Computed values

crystal  symmetry  system  observed  theory  remark  result
tetragonal Hf$_2$Au$_3$  P4/nmm  -  -  MACE-MPA-0 (machine-learned potential)  without LO-TO splitting  maximum zone-center phonon frequency (no LO-TO splitting) 149 cm-1
YSF  P-6m2  on the lattice of YSeF  -  r2SCAN meta-GGA  -  mean nearest-neighbor separation 2.545 Å; ⟨d$_{NN}$⟩ (S site, 12-fold coordination) 3.045 Å
LiMgSb  P63mc  -  -  PET-OMat-S+D3(BJ) (machine-learned potential)  without LO-TO splitting  maximum zone-center phonon frequency (no LO-TO splitting) 275 cm-1
trigonal Cd$_3$Hg$_2$Zn$_3$S$_8$  P3m1  -  -  PET-MAD-S 1.6+D3(BJ) (machine-learned potential)  without LO-TO splitting  maximum zone-center phonon frequency (no LO-TO splitting) 340 cm-1
rhombohedral InGa$_5$Al$_2$Sb$_8$  R3m  -  -  DFT (PBEsol)  -  compression modulus 50 GPa
monoclinic SrAl$_4$O$_7$  C2/c  -  SrAl4O7 (C2/c): optical gap 5.11 eV (powder, doped with 15% Dy3+, combustion synthesis, UV absorption)  CAM-B3LYP  -  theoretical E$_g$ 8.8 eV
cubic TaHfWMo  F$\bar{4}$3m  -  -  r2SCAN meta-GGA  -  crystallographic density D$_x$ 15.25 g/cm^3; mean nearest-neighbor separation 2.828 Å; unit cell dimension a 6.530 Å; ⟨d$_{NN}$⟩ (Hf site, 8-fold coordination) 2.828 Å
orthorhombic InAl$_3$P$_2$Bi$_2$  Amm2  -  -  GAM  -  E$_{form}$ 0.4 eV atom⁻¹
triclinic CaVBr$_5$Cl  P1  -  -  rVV10  -  net magnetization 0.1 μ_B/atom
tetragonal GeMg$_4$SeTe$_4$  I4/mmm  at 4 GPa  -  DFT (PBEsol)  -  theoretical E$_g$ 0.6 eV
rhombohedral Zn$_5$S$_3$SeTe  R3m  +3% biaxial strain in the (10-10) plane, other dimensions held  -  DFT-LDA  -  strain energy 19.22 meV atom⁻¹; average in-plane stress (tensile positive) 4.565 GPa
tetragonal CaMgScAg$_3$  I4/mmm  -  -  HSE06 hybrid DFT  -  DOS near E$_F$ (about ±0.4 eV) 0.468 states/eV per atom; ΔE$_{mix}$ vs. P4/mmm Ca$_2$ScAg$_3$ and P4/mmm Mg$_2$ScAg$_3$ 14.24 meV atom⁻¹
rhombohedral Tl$_6$MoO$_{12}$  R$\bar{3}$  -  -  r²SCAN+rVV10  -  volume per atom 13 Å³ per atom
hexagonal Zr$_4$GeC$_2$S  P$\bar{6}$m2  -  -  PET-OMat-S (machine-learned potential)  -  elastic stiffness coefficient c$_{44}$ 109.7 GPa; Poisson's ratio from the Hill-averaged bulk and shear moduli 0.238; longitudinal wave velocity of the polycrystalline aggregate 6.498 km/s; shear sound speed (polycrystalline) 3.808 km/s; elastic Debye temperature θ$_D$ 497.8 K
C14 Be2V  P63/mmc  -  -  DFT (PBEsol)  -  DOS near E$_F$ (about ±0.4 eV) 0.800 states/eV per atom
cubic ZnNbCu$_4$  F$\bar{4}$3m  -  -  r2SCAN meta-GGA  -  frequency of the lowest Γ-point optical mode (negative values denote imaginary frequencies) 78.28 cm-1
trigonal VWCN  P3m1  -0.8% uniaxial strain along [11-20]  -  vdW-DF-cx  -  DOS near E$_F$ (about ±0.2 eV) 0.215 states/eV per atom; ⟨v$_F$⟩ 2.731 10⁵ m/s; strain energy 1.183 meV atom⁻¹; uniaxial tensile stress (negative in compression) -4.881 GPa
Ru2AuAl3  Cmmm  -  -  DFT (PBEsol)  -  frequency of the lowest Γ-point optical mode (negative values denote imaginary frequencies) 104.4 cm-1; electron-phonon mass enhancement parameter λ 0.100; average distance an electron travels between collisions at room temperature 43.68 nm
BaNiO3  Pm-3m, #221  -  -  rev-vdW-DF2+SOC  doubtful  net magnetization 0.2 μ_B/atom
LiCd2InTe4  I-42m  -  -  DFT (PBEsol)  -  conduction-band effective mass 0.12 m_0
BiSbO4  I41/a  -  -  SG4  -  orientationally averaged effective hole mass (harmonic average) 1.547 m_0
BaAu2Zn2  I4/mmm  -  -  HSE12s  without LO-TO splitting  maximum zone-center phonon frequency (no LO-TO splitting) 136 cm-1
tetragonal Cs$_2$BaMgI$_2$Br$_4$  I4/mmm  -  -  HSE06 hybrid DFT  doubtful: it includes the strain energy of another functional's geometry  E$_{form}$ -1.9 eV atom⁻¹
orthorhombic Pb$_2$HfTiO$_6$  Imm2  at 12 GPa  -  SevenNet-l3i5+D3(BJ) (machine-learned potential)  without LO-TO splitting  maximum zone-center phonon frequency (no LO-TO splitting) 855 cm-1